Simulation summary

- CuMn4Hf5 (P4/mmm, #123), [110] axis strained uniaxially by -1.2%: GGA-PBEsol lattice parameter a 3.122 Å, lattice parameter c 15.84 Å, volumetric mass density 12.65 g/cm^3, average nearest-neighbor distance 2.679 Å, minimum first-shell distance around Mn 2.639 Å, first-shell Mn bond distance (max.) 2.738 Å
- ZnPb3Se4 (P-43m, #215): LMBJ harmonic average of the effective mass of holes over crystal directions 0.626 m_0
- Al2NiIr2MnHf2 (P-4m2, #115), at the lattice parameters of Ti2MnIr2NiAl2: r²SCAN calculated bandgap 0.00 eV
- SnInCu (Fmm2, #42): PET-OMAD-S (machine-learned potential) mean atomic volume 21.0 Å³/atom